DFT results

| Compound | Symmetry | System | Functional | Remark | Quadrupole coupling eQVzz/h of ¹⁷O [MHz] | Net spin on the atom (in its Voronoi cell) [electrons] |
|---|---|---|---|---|---|---|
| o-HfO$_2$ | #29 | yttrium at the hafnium position next to fluorine at the oxygen position, charge +1, spin 1/2, on the O site with 3 Hf at a mean 2.10 Å, about C1 symmetry, nucleus: O with 3 Hf at 2.04 to 2.28 Å, 2.39 Å from the atom with the most spin | r2SCAN on HSE06 geometries | the electron may be partly the host's own | -4.11 | 0.267 |